Simulation summary

Q: What does DFT-r2SCAN give for the (2-1-12) surface of Cu5Zn3FeS9 (P31m)?
A: The surface energy is 0.6 J/m².

Task: estimate the r2SCAN+rVV10 result for Au2SiTe3(201) (Cc) (remark: may be polar).
Answer: surface energy 0.4 J/m²

Q: What does DFT-r2SCAN give for β-yttrium disilicate(110) (C2/m)?
A: The surface energy is 1.1 J/m².

Q: What does r2SCAN+rVV10 give for Cu3GeS4(114) (I-42m)?
A: The surface energy is 0.8 J/m².